Simulation summary

r²SCAN gives Ga4GdPt2Y (space group Amm2, no. 38) a density of states at the Fermi energy of 0.35 per eV per atom.
r²SCAN predicts that HfNi9Zn2 (space group P4/mmm, no. 123) has a density of states at the Fermi energy of 0.60 per eV per atom.
r²SCAN gives Gd3Pt2Si4 (space group C2/m, no. 12) a density of states at the Fermi energy of 0.42 per eV per atom.
r²SCAN gives CoSiY (space group Pnma, no. 62) a density of states at the Fermi energy of 0.70 per eV per atom.